O7Sc2SiTi (Cm)
functional: HSEsol
remark: doubtful: it includes the strain energy of another functional's geometry
enthalpy of mixing ΔH_mix from the C2/m end members Sc2Si2O7 and Sc2Ti2O7: 10.35 meV/atom